DFT results

| compound | system | method | remark | quadrupole coupling eQVzz/h of ⁶⁹Ga [MHz] |
|---|---|---|---|---|
| hexagonal GaN | N vacancy, charge 0, spin 1/2, about Cs symmetry, nucleus: Ga with 4 N at 1.94 to 1.95 Å, 5.57 Å from the atom with the most spin, mean of 4 alike | DD-PBE0 on HSE06 geometries | the sign means little, as η is near 1 | -2.00 |